an AB-type thermal ALD cycle (A = RuH₂(PF₃)₄, B = Si₃H₈) for RuSi on the Ru/Si termination of CsCl-type RuSi(110) (doses: 10 Pa for 2 s then 100 Pa for 10 s, with 5 s purges) was studied in a mean-field microkinetic model on RPBE//rev-vdW-DF2 (worse than guessing on published processes) (remark: this model missed its lab check; growth from the precursor alone may be false; no growth of RuSi; that may be false, as this functional puts deposition too far uphill), where its net growth per cycle (GPC) of Ru at 400 °C equals 0.00 atoms/nm² and its net growth per cycle (GPC) of Si at 400 °C equals 0.00 atoms/nm².
Within a mean-field microkinetic model on optB88-vdW//rev-vdW-DF2 (worse than guessing on published processes), the thermal ALD cycle RuO₄ / purge / N₂H₄ / purge for Ru on Ru(101̄5) (doses: 10 Pa for 2 s then 100 Pa for 10 s, with 5 s purges) (remark: this model missed its lab check; every site acts as a step edge in the model; self-limited growth; the precursor alone deposits more if its residues can form a compound) is found to have a net growth per cycle (GPC) of Ru at 400 °C of 4.1 atoms/nm².